compound; symmetry; system; measured; functional; theoretical electronic band gap [eV]
Hf2MoPd; Fm-3m; (110) face, 6.9-Å-thick slab; -; hybrid DFT (HSE06); 0.00
Ca6HfS2Se6; I4/mmm; -; -; GW (G₀W₀@r2SCAN); 3.59
MnHgTe2; R-3m; -; -; BEEF-vdW; 0.00
AlHfIr2Sr; I-4m2; (100) face, 8.5-Å-thick slab; -; hybrid DFT (HSE06); 0.00
Ga2NTa3; P4132; (001) face, 7.0-Å-thick slab; -; HSE03; 0.00
Al3IrNb2; P63/mmc; -; -; SCAN; 0.00
Heusler AlPd2Sc; Fm-3m; (110) face, 6.7-Å-thick slab; -; DFT (r2SCAN); 0.00
AgBr3Mn; C2/m; (110) face, 11.5-Å-thick slab; -; HISS; 4.39
B2CoNi; Amm2; -; -; HSEsol; 0.00
PoY; Fm-3m; (001) face, 6.2-Å-thick slab; -; TM; 0.00
BiCuZn; F-43m; (110) face, 4.4-Å-thick slab; -; HISS; 0.00
CoW; P63/mmc; (10-10) face, 4.1-Å-thick slab; -; DFT (r2SCAN); 0.00
Ag3In3Mg; -; slab cut parallel to the (0001) plane, ca. 11 Å thick, in the ordered crystal's own setting; -; HSE12+SOC; 0.00
AuPt; Cmmm; -; Au0.5Pt0.5 (alloy): band gap 0 eV (metallic, no gap); DFT (r2SCAN); 0.00
AsPd2Te; -; slab cut parallel to the (11-20) plane, thickness ~8 Å, Se replacing the outermost Te atoms; -; DFT (PBEsol); 0.00
Ag3Zr4; I4/mmm; (100) face, 8.4-Å-thick slab; -; hybrid DFT (HSE06); 0.00